{"compound": "a-InGaZnO4 (low density, 5.53 g/cc)", "system": "H atom (neighbours Ga at 1.55 Å (which has 3 O); nearest O at 2.73 and 2.74 Å) at an O vacancy holding one H (charge 0; as H on metal; the missing O was bonded to 2 In and 1 Ga; nearest metals Ga at 1.7 Å, In at 2.6 Å, Ga at 2.9 Å, Zn at 3.2 Å and Ga at 3.5 Å)", "method": "HSE06 on r2SCAN geometries", "remark": "a learned potential made the glass; it may ionize in a larger cell; this form is never the stable one in HSE06", "s-orbital spin population in the atom's PAW sphere [electrons]": 0.003}
{"compound": "amorphous InZnO_x (In/Zn = 1/5)", "system": "In atom (neighbours O at 2.13, 2.13, 2.15, 2.17 and 2.18 Å; nearest metal Zn at 2.97 Å; 5.35 Å from the defect) at an O vacancy (charge +1; the missing O was bonded to 4 Zn; nearest metals Zn at 1.9 Å, Zn at 1.9 Å, Zn at 2.0 Å, Zn at 2.1 Å and Zn at 3.5 Å)", "method": "r²SCAN", "remark": "a learned potential made the glass; it may ionize in a larger cell; this form is never the stable one in HSE06", "s-orbital spin population in the atom's PAW sphere [electrons]": 0.002, "np↑ − np↓ within the atomic PAW sphere [electrons]": 0.000, "d-projected spin population within the atomic PAW sphere [electrons]": 0.000}